Computed values

Calculations on an interstitial O atom at the asymmetrical (3 -4 0)/(2 -11 10) boundary of a Σ75 (52.2°) bicrystal of CsCl-type NiAl (position 17 in the MLIP stability order of 141 sites (most stable = 1), coverage of 0.81 solute atoms per nm²) with r2SCAN (remark: not checked against measurements; may depend on the cell's size) yield a segregation energy relative to the most stable site in bulk NiAl (negative if bound) of -1.40 eV.